DFT results

Within r²SCAN+rVV10, N2O on clean C54-TiSi2(001) (molecularly adsorbed at 0.64 per nm²) (remark: the thin slab distorts; the surface is metastable, as it has a lower form; at best metastable, as a reacted form is lower in r2SCAN+rVV10) is found to have a shortest bond from adsorbate N to surface Ti of 2.05 Å, a shortest bond from adsorbate O to surface Ti of 1.92 Å, a shortest bond from adsorbate N to surface Si of 1.77 Å, a largest change in N-N bond length on adsorption of 0.290 Å and a largest change in N-O bond length on adsorption of 0.205 Å.
The etch reaction 1/2 In2O3(s) + 3 iPrOH(g) → In(OiPr)3(g) + 1.5 H2O(g) of In2O3 (bulk) [Ia-3] was studied in rev-vdW-DF2//r²SCAN+rVV10 (remark: only r2SCAN+rVV10 has a lab check's verdict), where its overall reaction energy per atom removed equals 2.12 eV.
Within transition-state theory on rev-vdW-DF2//r²SCAN+rVV10, the reaction Hf(NMe2)4 → C8H23HfN4* + H* (by C-H scission; Hf(NMe2)4 = tetrakis(dimethylamido)hafnium) at a full inhibitor layer of butylphosphonic acid (bound by BuPO3H2 → PC4H10O3* + ½ H2; 5.9 per nm²) on clean Mo(110) surface (lateral cell area 1.54 nm², under 10 Pa of gas) (remark: not checked against measurements; a surface atom is drawn up, over an unknown barrier; from a constrained structure, not a true saddle; its electronic state is in doubt; the inhibitors move aside, over an unknown barrier; with estimated vibrations) is found to have a log10 of the rate constant of the reaction from the adsorbed state in s⁻¹ (250 °C) of -87.6.
Within r²SCAN+rVV10//rev-vdW-DF2, the reaction MoHCp2* → MoH(Cp)* + (Cp)* on Si-terminated Mo3Si(110) (remark: this method puts whole depositions too far uphill) is found to have a reaction energy (each species adsorbed separately) of -1.13 eV.
Within ωB97M-V//ωB97X-D3(BJ), the gas-phase dissociative ionization e⁻ + YCl2(OEt) → YCl(OEt)⁺ + Cl + 2 e⁻ (remark: not checked against measurements) is found to have a thermochemical threshold energy at 0 K of 11.24 eV.
gaseous MoO2(SiBrCl2)Br was studied in ωB97X-D3(BJ) (remark: a species has a lower, rearranged form), where its dipole moment equals 1.34 D.
the bond-breaking step that turns adsorbed AlH2Br into adsorbed AlHBr plus hydrogen adatom on Al/Sc-terminated Al3Sc(111) was studied in RPBE//rev-vdW-DF2 (remark: this method puts whole depositions too far uphill), where its reaction energy (each species adsorbed separately) equals -0.55 eV.
Within optB88-vdW//rev-vdW-DF2, cyclo[CH2CH2CH2CH2CH] adsorbed on Ni/Si-terminated NiSi(010) (axes b < a < c) (remark: the same calculation in rev-vdW-DF2 missed its lab check) is found to have a formation energy (against CH4(g) and H2(g)) of 2.86 eV.
Within transition-state theory on r²SCAN+rVV10, the reaction RuCp2 → Ru(C5H5)* + C5H5* (RuCp2 = bis(cyclopentadienyl)ruthenium) on hydroxylated monoclinic ZrO2(-111), with 4.5 bridging OH per nm² (1.33 nm² cell, gas at 10 Pa) (remark: this method missed its lab check on sticking probabilities; the saddle may be that of another motion; with estimated vibrations) is found to have a log10 of the prefactor of the reaction from the adsorbed state in s⁻¹ (250 °C) of 13.1 and a log10 of the rate constant of the reaction from the adsorbed state in s⁻¹ (250 °C) of -7.9.
Within scalar-relativistic r²SCAN, the O–Lu pair (neutral atoms, isolated) (interaction energy as a fraction of the bare internuclear repulsion, lowest state identified) (remark: not checked against measurements) is found to have a screening function (0.5 Å apart) of 0.0508, a screening function (0.6 Å apart) of 0.0332, a screening function (0.7 Å apart) of 0.0214, a screening function (0.8 Å apart) of 0.0136, a screening function (0.9 Å apart) of 0.00850 and a screening function (1 Å apart) of 0.00522.
Within HSE06 on r²SCAN geometries, an O atom (bonded to 2 Ga and 1 Zn at 1.80 to 2.02 Å) in amorphous 1:2:1 indium-gallium-zinc oxide (defect-free, melt-quenched sample 3) (remark: such values missed their lab check; a learned potential made the glass) is found to have a quadrupole coupling C_Q of ¹⁷O of 5.12 MHz.
polar orthorhombic (space group No. 29) Hf0.5Zr0.5O2 co-substituted with La (6.25% of cation sites) and Si (3.12% of cation sites) plus compensating O-site vacancies (1.56% of O sites) (zero stress, single Zr15Hf14La2SiO63 SQS cell, homogeneous polarization switching with polar and spacer layers interchanged) was studied in r²SCAN+rVV10 (remark: this method missed its lab check; includes an atom's hop to another site; real films switch at far lower fields), where its intrinsic coercive field from the path's steepest slope (forward) equals 15.7 MV/cm and its intrinsic coercive field from the path's steepest slope (backward) equals 13.8 MV/cm.
An O atom (of a hydroxyl; neighbours Ga at 1.88 Å (which has 4 O), Zn at 1.99 Å (4 O); H at 0.989 Å; 0.99 Å from the defect) at interstitial H (charge +1; as a hydroxyl; nearest metals Ga at 2.4 Å, Zn at 2.4 Å, Zn at 2.4 Å, Zn at 2.7 Å and Zn at 2.9 Å) in amorphous gallium-zinc oxide (1:2 Ga:Zn) was studied in HSE06 on r²SCAN geometries (remark: such values missed their lab check; a learned potential made the glass; includes a lasting rearrangement of the glass; the sign means little, as η is near 1), where its quadrupole coupling C_Q of ¹⁷O equals 5.74 MHz and its field-gradient asymmetry η equals 0.76.
A Ge substitutional on Al (Ge_{Al}) in rhombohedral LaAlO3 (most stable geometry for each charge state) was studied in DD-r²SCAN (remark: rough, as the host's stress is far from linear; not checked against measurements), where its relaxation volume (charge +1, Fermi level at the valence band top) equals 1.4 Å³, its relaxation volume (charge +1, Fermi level at the conduction band bottom) equals 0.0 Å³, its slope of the formation energy with tensile biaxial strain in the (001) plane (charge +1, Fermi level at the valence band top) equals -31 meV/% and its slope of the formation energy with tensile strain under uniaxial stress along [100] (charge +1, Fermi level at the valence band top) equals -7 meV/%.
Within r²SCAN on r²SCAN+rVV10 geometries, a surface Ru atom (bonded to 6 Al and 4 Ru, and to C and S of the adsorbate; level with the adsorbate-free surface's top heavy atom) beside intact adsorbed COS on clean RuAl(110) (surface coverage 1.00 nm⁻²) (remark: at best metastable, as a reacted form is lower) is found to have a Bader charge of Ru (ground state) of -1.21 e and a Bader charge of Ru (with the core hole, counting its charge) of -1.17 e.
the gas-phase oxidative addition RhCl(CO) + H2O → RhH(OH)Cl(CO) was studied in CCSD(T)//ωB97X-D3(BJ) (remark: the same calculation in ωB97M-V missed its lab check on transition metals' reaction enthalpies), where its reaction enthalpy at 298 K equals -15.2 kJ/mol.